Simulation summary

Crystal & Space group & Method & Result \\
\hline
La2Pt2Sb & P4/mbm & DFT (r2SCAN) & occupation n_5d per La atom 2.1; centroid of the occupied La 5d PDOS (EF = 0) -2.96 eV; occupation n_4f per La atom 0.2; centroid of the occupied La 4f PDOS (EF = 0) -2.15 eV; occupation n_5d per Pt atom 9.0; centroid of the occupied Pt 5d PDOS (EF = 0) -3.27 eV \\
Sc5MgRh4 & P4/mmm & DFT (r2SCAN) & occupation n_3d per Sc atom 1.8; centroid of the occupied Sc 3d PDOS (EF = 0) -2.47 eV; occupation n_4d per Rh atom 8.4; centroid of the occupied Rh 4d PDOS (EF = 0) -3.02 eV \\
Zr2FeAu & P4/mmm & DFT (r2SCAN) & occupation n_4d per Zr atom 3.1; centroid of the occupied Zr 4d PDOS (EF = 0) -2.23 eV; occupation n_3d per Fe atom 6.8; centroid of the occupied Fe 3d PDOS (EF = 0) -2.02 eV; occupation n_5d per Au atom 9.5; centroid of the occupied Au 5d PDOS (EF = 0) -5.32 eV \\
Sc3Ni6Ge2 & Im-3m & DFT (r2SCAN) & occupation n_4p per Ge atom 3.3; centroid of the occupied Ge 4p PDOS (EF = 0) -4.04 eV \\
TlAcGeS4 & P2_1/m & r2SCAN+rVV10 & occupation n_4s per Ge atom 1.1; band center ε_4s − E_VBM of occupied Ge states -9.64 eV; occupation n_4p per Ge atom 2.2; occupation n_3p per S atom 4.6; band center ε_3p − E_VBM of occupied S states -1.79 eV \\
SrAg2InSn & Imm2 & DFT (r2SCAN) & occupation n_4d per Ag atom 9.8; centroid of the occupied Ag 4d PDOS (EF = 0) -4.92 eV; occupation n_5s per In atom 1.4; centroid of the occupied In 5s PDOS (EF = 0) -5.50 eV; occupation n_5p per In atom 2.5; centroid of the occupied In 5p PDOS (EF = 0) -2.66 eV \\
BaV2F6 & P-31m & r2SCAN+U & occupation n_5p per Ba atom 5.9; band center ε_5p − E_VBM of occupied Ba states -13.14 eV; occupation n_3d per V atom 3.4; band center ε_3d − E_VBM of occupied V states -0.74 eV; occupation n_2p per F atom 5.7; band center ε_2p − E_VBM of occupied F states -6.16 eV \\
TiTaVIr & F-43m & DFT (r2SCAN) & occupation n_5d per Ir atom 7.8; centroid of the occupied Ir 5d PDOS (EF = 0) -4.04 eV \\
UNi2In & Fm-3m & DFT (r2SCAN) & occupation n_6d per U atom 3.3; centroid of the occupied U 6d PDOS (EF = 0) -2.87 eV; occupation n_5f per U atom 2.9; centroid of the occupied U 5f PDOS (EF = 0) -0.82 eV; occupation n_3d per Ni atom 8.8; centroid of the occupied Ni 3d PDOS (EF = 0) -1.97 eV \\
Ba2Pt4In3Sb & P-4m2 & DFT (r2SCAN) & occupation n_5p per Ba atom 6.0; centroid of the occupied Ba 5p PDOS (EF = 0) -13.54 eV; occupation n_5d per Pt atom 9.2; centroid of the occupied Pt 5d PDOS (EF = 0) -3.05 eV; occupation n_5s per In atom 1.4; centroid of the occupied In 5s PDOS (EF = 0) -5.71 eV \\
Sc2TaAg & P4/mmm & DFT (r2SCAN) & occupation n_3d per Sc atom 1.9; centroid of the occupied Sc 3d PDOS (EF = 0) -1.43 eV; occupation n_5d per Ta atom 4.1; centroid of the occupied Ta 5d PDOS (EF = 0) -1.48 eV; occupation n_4d per Ag atom 9.8; centroid of the occupied Ag 4d PDOS (EF = 0) -5.26 eV \\
CrSbS3 & Pnma & r2SCAN+rVV10 & occupation n_3d per Cr atom 4.7; band center ε_3d − E_VBM of occupied Cr states -2.22 eV; occupation n_5s per Sb atom 1.8; band center ε_5s − E_VBM of occupied Sb states -8.58 eV; occupation n_5p per Sb atom 2.4; occupation n_3p per S atom 4.6 \\
BaMgInGe2 & I-4m2 & DFT (r2SCAN) & occupation n_5p per Ba atom 6.0; centroid of the occupied Ba 5p PDOS (EF = 0) -13.83 eV; occupation n_5s per In atom 1.2; centroid of the occupied In 5s PDOS (EF = 0) -6.13 eV; occupation n_5p per In atom 2.3; centroid of the occupied In 5p PDOS (EF = 0) -3.70 eV \\
Bi3CmRu4O14 & R-3m & DFT (r2SCAN) & Cm 5f orbital occupancy per atom 7.1; occupied Cm 5f band center relative to the Fermi level -2.35 eV; occupation n_4d per Ru atom 5.9; centroid of the occupied Ru 4d PDOS (EF = 0) -3.52 eV; occupation n_2p per O atom 4.9; centroid of the occupied O 2p PDOS (EF = 0) -4.64 eV \\
AgNiPtO4 & Imma & r2SCAN+U & occupation n_4d per Ag atom 9.7; centroid of the occupied Ag 4d PDOS (EF = 0) -2.29 eV; occupation n_3d per Ni atom 8.1; centroid of the occupied Ni 3d PDOS (EF = 0) -3.42 eV; occupation n_5d per Pt atom 7.6; centroid of the occupied Pt 5d PDOS (EF = 0) -3.99 eV \\
NbNiSe5 & Cmcm & r2SCAN+rVV10 & occupation n_3d per Ni atom 8.6; centroid of the occupied Ni 3d PDOS (EF = 0) -2.48 eV; occupation n_4d per Nb atom 4.0; occupation n_4p per Se atom 4.3; centroid of the occupied Se 4p PDOS (EF = 0) -3.13 eV \\
Sr12Bi4PN3 & Im-3m & r2SCAN+rVV10 & occupation n_2p per N atom 4.9; band center ε_2p − E_VBM of occupied N states -1.51 eV \\
C13H13AgN4O3S & P-1 & r2SCAN+rVV10 & occupation n_2p per N atom 3.3; band center ε_2p − E_VBM of occupied N states -4.59 eV; occupation n_1s per H atom 0.7; band center ε_1s − E_VBM of occupied H states -6.32 eV; occupation n_3p per S atom 1.4; band center ε_3p − E_VBM of occupied S states -6.53 eV \\
SbOF3 & P42/mnm & r2SCAN+rVV10 & occupation n_2p per F atom 5.5; band center ε_2p − E_VBM of occupied F states -2.83 eV \\
ZnS2O6F2 & P-3 & r2SCAN+rVV10 & occupation n_3d per Zn atom 10; band center ε_3d − E_VBM of occupied Zn states -3.51 eV; occupation n_3p per S atom 1.2; band center ε_3p − E_VBM of occupied S states -6.31 eV; occupation n_2p per O atom 4.9; band center ε_2p − E_VBM of occupied O states -2.98 eV \\
SrPuO4 & C2/m & r2SCAN+U & occupation n_6d per Pu atom 1.5; band center ε_6d − E_VBM of occupied Pu states -4.05 eV; occupation n_5f per Pu atom 4.7; band center ε_5f − E_VBM of occupied Pu states -2.32 eV; occupation n_2p per O atom 4.7; band center ε_2p − E_VBM of occupied O states -2.92 eV \\
Mg3RhCu2 & P4/mmm & DFT (r2SCAN) & occupation n_4d per Rh atom 8.9; centroid of the occupied Rh 4d PDOS (EF = 0) -2.05 eV; occupation n_3d per Cu atom 9.9; centroid of the occupied Cu 3d PDOS (EF = 0) -3.13 eV \\
Sc5Ir4Ag & P4/mmm & DFT (r2SCAN) & occupation n_3d per Sc atom 1.9; centroid of the occupied Sc 3d PDOS (EF = 0) -2.81 eV; occupation n_5d per Ir atom 8.1; centroid of the occupied Ir 5d PDOS (EF = 0) -3.11 eV; occupation n_4d per Ag atom 9.8; centroid of the occupied Ag 4d PDOS (EF = 0) -5.37 eV \\
La3Zn3Sn2 & Cmcm & DFT (r2SCAN) & occupation n_5s per Sn atom 1.4; centroid of the occupied Sn 5s PDOS (EF = 0) -7.40 eV; occupation n_5p per Sn atom 3.4; centroid of the occupied Sn 5p PDOS (EF = 0) -2.01 eV \\
C3H10N10O2 & P-1 & r2SCAN+rVV10 & occupation n_2p per N atom 3.3; band center ε_2p − E_VBM of occupied N states -4.76 eV \\
CaIr2Zn9 & I4_1/amd & DFT (r2SCAN) & occupation n_5d per Ir atom 8.7; centroid of the occupied Ir 5d PDOS (EF = 0) -2.61 eV; occupation n_3d per Zn atom 10; centroid of the occupied Zn 3d PDOS (EF = 0) -7.58 eV \\
C5H6BrNO4S & P2_1/c & r2SCAN+rVV10 & occupation n_2p per C atom 2.9; band center ε_2p − E_VBM of occupied C states -4.62 eV; occupation n_1s per H atom 0.7; band center ε_1s − E_VBM of occupied H states -5.17 eV; occupation n_2p per O atom 4.6; band center ε_2p − E_VBM of occupied O states -3.11 eV \\
BaCaMgAl & F-43m & DFT (r2SCAN) & occupation n_5p per Ba atom 6.0; centroid of the occupied Ba 5p PDOS (EF = 0) -13.61 eV; occupation n_3p per Al atom 3.4; centroid of the occupied Al 3p PDOS (EF = 0) -0.95 eV \\
NaNdFeWO6 & P21 & r2SCAN+U & occupation n_2p per O atom 5.0; band center ε_2p − E_VBM of occupied O states -4.06 eV \\
YAgIn & Pnma & DFT (r2SCAN) & occupation n_4d per Y atom 2.0; centroid of the occupied Y 4d PDOS (EF = 0) -2.01 eV; occupation n_4d per Ag atom 9.7; centroid of the occupied Ag 4d PDOS (EF = 0) -5.17 eV; occupation n_5s per In atom 1.2; centroid of the occupied In 5s PDOS (EF = 0) -5.90 eV \\
PbS2 & Pa-3 & r2SCAN+rVV10 & occupation n_6s per Pb atom 2.0; band center ε_6s − E_VBM of occupied Pb states -7.99 eV; occupation n_6p per Pb atom 1.5; occupation n_3p per S atom 4.4; band center ε_3p − E_VBM of occupied S states -4.06 eV \\
EuWF6 & C2/m & r2SCAN+U & occupation n_5d per Eu atom 0.7; centroid of the occupied Eu 5d PDOS (EF = 0) -6.75 eV; occupation n_4f per Eu atom 6.6; centroid of the occupied Eu 4f PDOS (EF = 0) -0.51 eV; occupation n_5d per W atom 3.5; centroid of the occupied W 5d PDOS (EF = 0) -4.61 eV \\